| formula | space group | case | method | electron affinity [eV] |
|---|---|---|---|---|
| Ag2MgSnS4 | P-42m | (001) surface, ending in half a plane of Ag over 2 S, from the bulk band edges | HSE06 | 4.23 |
| Sn₂PtRuNb₂ | I4̄2d, tetragonal | (101)-oriented surface, Pt termination above NbSn and Ru, from the bulk band edges | r2SCAN | 4.01 |
| Mn₂Ca₃Si₃O₁₂ | I4₁/a, tetragonal | (110)-oriented surface, a half-occupied layer of O termination above Mn₄O₄, from the bulk band edges | HSE06 | 3.72 |
| anti-K2NiF4-type Ca₄Sb₂O | - | (110)-oriented surface, a half-occupied layer of Ca termination above Ca₂Sb₂O, from the bulk band edges | r2SCAN+rVV10 | 1.44 |
| Ru₂Ba₃LiO₉ | Cmcm, orthorhombic | (110)-oriented surface, Li₀.₅Ba (out of Li₂Ba₂) termination above O, from the bulk band edges | r2SCAN | 3.71 |
| Ni₉O₁₀ | P1̄, triclinic | (11̄0)-oriented surface, O termination above Ni, O, Ni and O, from the bulk band edges | r2SCAN+U | 4.96 |
| Au₂ZnF₈ | P2₁/c, monoclinic | (001)-oriented surface, F termination above F and Au, from the bulk band edges | HSE06 | 6.54 |
| Sr2Cu2ZnO2S2 | I4/mmm | (103) surface, ending in ZnO over Sr, from the bulk band edges | r2SCAN | 2.38 |
| BiCa₂O₄ | Fd3̄m, cubic | (311)-oriented surface, O (out of 4 O) termination above a half-occupied layer of Ca, 3 O (out of 4 O) and Bi, from the bulk band edges | r2SCAN | 4.06 |
| Cd₃SeS₂ | Fdd2, orthorhombic | (010)-oriented surface, Cd₂SeS termination above Cd, from the bulk band edges | HSE06 | 4.65 |
| PNF₂ | Cmc2₁, orthorhombic | (100)-oriented surface, F termination above PN, from the bulk band edges | HSE06 | 0.90 |
| PtSi3P2 | P1 | (014) surface, ending in PtSi3P2 over PtSi3P2, from the bulk band edges | r2SCAN | 4.62 |
| hexagonal Al₄SiC₄ | - | (112̄0)-oriented surface, Al₄SiC₄ termination above Al₄SiC₄, from the bulk band edges | r2SCAN | 3.21 |
| NbCoBa₄O₈ | Cmmm, orthorhombic | (110)-oriented surface, a half-occupied layer of Co termination above BaO, from the bulk band edges | r2SCAN+U | 2.21 |
| Mg₂BO₃F | Pnma, orthorhombic | (110)-oriented surface, a half-occupied layer of O₂F₂ termination above Mg, from the bulk band edges | HSE06 | 0.51 |
| CoC₄N₆ | Pnnm, orthorhombic | (110)-oriented surface, N termination above 2 C, from the bulk band edges | HSE06 | 3.76 |